alpha-aluminium oxide, pair made of substitutional La on the Al site and substitutional C on the Al site, C1 geometry, q = +2 / RPBE at r2SCAN's lattice / average distance between the defect C atom and 3 neighboring O atoms: 1.302 angstrom